Computed values

## GaCu2BSe4 (I-4)
r²SCAN results
shortest B–Se bond length: 2.09 Å
shortest Cu–Se bond length: 2.38 Å
shortest Ga–Se bond length: 2.42 Å

## CrFeTeO6 (P4_2nm), at 600 K
r2SCAN+U results
50% thermal conductivity accumulation frequency at 100 nm grain size: 112 cm^-1
90% thermal conductivity accumulation frequency at 100 nm grain size: 274 cm^-1

## Mn2SrAs2 (I4/mmm)
r²SCAN results
root-mean-square displacement of Sr along one axis at 0 K: 0.050 Å
root-mean-square displacement of Mn along one axis at 0 K: 0.047 Å
root-mean-square displacement of As along one axis at 0 K: 0.043 Å

## CuSr2O2Br (R-3m)
r²SCAN results
shortest Cu–O bond length: 1.79 Å
shortest Sr–O bond length: 2.42 Å
shortest Sr–Br bond length: 3.27 Å